Simulation summary

At the r²SCAN+D3(BJ) level, CaLa4Se5 [I4/m] shows a density of states within about 0.4 eV of the Fermi level of 0.496 states/eV per atom.
At the DFT-PBEsol level, a neutral titanium-on-molybdenum antisite defect (next to 6 Mo and 2 Ti) in Mo8Ti [No. 139] (supercell size: 27 atoms) shows a density of states within about 0.4 eV of the Fermi level of 0.616 states/eV per atom.
According to PBEsol+D3(BJ), a neutral aluminum-on-antimony antisite defect (next to 2 Ga and 2 In) in AlGa2InSb4 [No. 115] (32-atom cell, μi = μi(pure element)) (remark: doubtful: it includes the strain energy of another functional's geometry) has a defect formation energy of 1.67 eV.
At the DFT-PBEsol level, Pd4Zr3SbPAs2 [No. 42] shows a mean electron mass of 0.33 m_e.
At the DFT (r2SCAN) level, a bromine dopant on an oxygen site in pyrite-type RuO2 (1 in every 16 substituted) shows a density of states within about 0.4 eV of the Fermi level of 0.504 states/eV per atom.
At the DFT (r2SCAN) level, La2Y3GaSe4 [Cm] (remark: doubtful: it includes the strain energy of another functional's geometry) shows an energy of formation of -1.87 eV/atom.
According to DFT-PBEsol, the (10-10) surface of CsVI3 [P63/mmc] (13.8 Å film) (remark: not the ground state) has an electron affinity of 2.57 eV.
According to rev-vdW-DF2, an ultrathin sheet of V3TaTe8 [No. 166] (layer count 2) has a net moment of 0.32 μB/atom.
According to DFT (LDA), a neutral nitrogen monovacancy (site 8 of 8) in TiZr4Hf3N8 [No. 8] (supercell size: 48 atoms) has a density of states within about 0.4 eV of the Fermi level of 0.340 states/eV per atom.
At the LAK level, Pd3PtAs [No. 12] shows a density of states within about 0.4 eV of the Fermi level of 0.451 states/eV per atom.
At the DFT (r2SCAN) level, a neutral nickel monovacancy (site 1 of 3) in Ni5Cr3 [No. 65] (supercell size: 32 atoms) (remark: doubtful) shows a density of states within about 0.4 eV of the Fermi level of 1.000 states/eV per atom, a spin polarisation near the Fermi level of 37.27 %, a net spin moment of the cell of 26.64 μB and a largest spin moment on one atom of 2.907 μB.
According to DFT-PBEsol, Gd2Si2O7(010) [No. 14] (16.5 Å thick film) has a net moment of 1.27 μB/atom.
At the DFT-PBEsol level, PtZrGe(010) [No. 62] (5.9 Å thick film) shows a work function of 4.39 eV.
According to OFR2, Cu2Ni3Ca [No. 191] has a density of states within about 0.4 eV of the Fermi level of 0.969 states/eV per atom.
According to DFT-PBEsol, Mn substituting for Ti (next to 2 Ir and 6 Ru) in Ti6Ru5Ir [Immm] (1 in 12) (remark: doubtful: it relaxed to a cell whose proportions differ from the given one's by over 8%) has a density of states within about 0.4 eV of the Fermi level of 0.366 states/eV per atom, a spin polarisation near the Fermi level of 18.35 %, a net spin moment of the cell of 4.472 μB and a largest spin moment on one atom of 3.617 μB.
According to DFT-PBEsol, a cadmium dopant on a niobium site (7-fold site) in Nb3B4 [No. 12] (1 in every 15 substituted) has a substitution energy of 3.83 eV.